Tl3InTe4 [I-42m], temperature: 600, bands: hse06 by Boltzmann transport at a constant relaxation time (r2SCAN's bands fitted to HSE06's, with spin-orbit coupling) => Seebeck coefficient S at 600 K and zero doping -167 uV/K
tetragonal K2Pd [I4/mmm] by Boltzmann transport at a constant relaxation time (r2SCAN's bands fitted to HSE06's, with spin-orbit coupling) => Seebeck coefficient S at 600 K and zero doping 7 uV/K, electron m*_cond at n = 10²⁰ cm⁻³ and 600 K 0.41 m0, Seebeck coefficient at 600 K and an electron concentration of 10²⁰ cm⁻³ in the constant relaxation time approximation 6 uV/K, p-type conductivity mass at 600 K and a doping level of 10²⁰ cm⁻³ 0.68 m0, Seebeck coefficient at 600 K and a hole concentration of 10²⁰ cm⁻³ in the constant relaxation time approximation 8 uV/K, complexity factor (n-type, 10²⁰ carriers/cm³, 600 K) 1.1